{"compound": "AgMg2InO4", "space_group": "#121", "method": "SevenNet-0+D3(BJ) (machine-learned potential)", "formation energy [eV per atom]": -1.8}